First-principles data

- clean TiN(100), MoO2Cl2 adsorbed on a full inhibitor layer of pyrrole (bound by pyrrole → C4H4N* + ½ H2; 3.9 per nm²), less one molecule per cell,, 1.78 nm² surface unit cell: r²SCAN+rVV10 shortest distance from the molecule's Cl to the surface's Ti 2.52 Å, minimum Mo(molecule)–N(inhibitor) distance 2.15 Å, shortest distance from the molecule's O to the surface's Ti 1.84 Å, precursor Mo height above the top non-hydrogen atom of the undisturbed layer -1.5 Å, net Bader charge on the adsorbed molecule -0.70 e